Q: What does PBE give for N2OSi2 (Cmc21) (uniaxially strained by +2% along [100], zero transverse strain)?
A: The energy difference ΔE with respect to the unstrained lattice is 4.553 meV per atom and the uniaxial normal stress (compression negative) is 6.297 GPa.

Q: What does MACE-MPA-0 (machine-learned potential) give for Mg2O5Zn3 (Imm2) (+2.4% (010) biaxial strain)?
A: The energy difference ΔE with respect to the unstrained lattice is 9.390 meV per atom and the average in-plane normal stress (+ tensile, − compressive) is 4.978 GPa.

Q: What does PBE give for AsIn3Sb2 (P3m1) (sheared by +0.75% between the [0001] and [11-20] axes)?
A: The energy difference ΔE with respect to the unstrained lattice is 0.111 meV per atom and the shearing stress is 0.135 GPa.

Task: estimate the GFN1-xTB (tight binding) result for Co3NiSi4 (R3) ((0001)-plane biaxial strain: -3%, cell clamped out of plane).
Answer: energy difference ΔE with respect to the unstrained lattice 27.88 meV per atom and average in-plane normal stress (+ tensile, − compressive) -14.14 GPa